First-principles data

| Crystal | Space group | Functional | Remark | Result |
|---|---|---|---|---|
| CdY2Ag | P4/mmm | MACE-MPA-0 (machine-learned potential) | without LO-TO splitting | ω_max(Γ) 121 cm⁻¹ |
| KVCl6 | F-43m | MACE-MPA-0 (machine-learned potential) | - | E_f -1.4 eV/atom |